C2Hf3N2Ti (P-6m2) | DFT (r2SCAN) | room-temperature resistivity: 45.5 μΩ cm